Simulation summary

| Crystal | Symmetry | System | Functional | Work function Φ [eV] |
|---|---|---|---|---|
| Co<sub>2</sub>Ta<sub>2</sub>GeSi | P2<sub>1</sub>/m | (001) surface plane, without spin polarization | DFT-r2SCAN | 4.51 |
| Y-Ga-Al compound YGa<sub>2</sub>Al | P-3m1 | (10-11) surface plane | DFT-r2SCAN | 3.78 |
| Zr3Ta2Ga3C | P63/mcm | (21-30) surface | DFT-PBEsol | 4.55 |
| Rb-Na compound Rb<sub>2</sub>Na | P6<sub>3</sub>/mmc | (10-12) surface plane | r2SCAN+rVV10 | 2.08 |